DFT results

1. YBO3 [Cmcm], (310) surface, ending in 2 B over 2 O: DFT-r2SCAN surface energy 0.91 J/m2